{"formula": "La2Pt3Ge", "sg": "Pmm2", "case": "(111) surface, ending in half a plane of Pt over PtGe", "xc": "r2SCAN", "work function [eV]": 3.87}